Calculated properties

trigonal ordered Sn₀.₁₂₅Ge₀.₆₂₅Si₀.₂₅ in P3m1, V_Ge⁰ (next to 3 Si and 1 Sn), 32-atom cell, from the pure elements
functional: BLYP
defect formation energy: 1.39 eV

rhombohedral PbSb₂Te₄ in R3̄m
functional: r2SCAN+rVV10
computed smallest direct gap: 0.478 eV